DFT results

formula; symmetry; theory; result; expt.
AlSi3; P-6m2; rSCAN; theoretical VBM–CBM gap 0.00 eV; -
MgCu3O4; P3m1, no. 156; PBEsol; "average DOS within approximately ±0.2 eV of the Fermi level 0.936 states/eV per atom; DOS spin polarization near EF -3.43 %; largest atomic spin magnetic moment 0.064 μ_B"; -
Pt2GeSi; P4/mmm, no. 123; PBEsol; "average DOS within approximately ±0.2 eV of the Fermi level 0.420 states/eV per atom; mean magnitude of the group velocity on the Fermi surface 7.975 10⁵ m/s"; -
L21 Fe2CoGa; Fm-3m, no. 225; WC; magnetic moment 1.49 Bohr magnetons per atom; saturation moment per atom 1.27 μB (L2_1)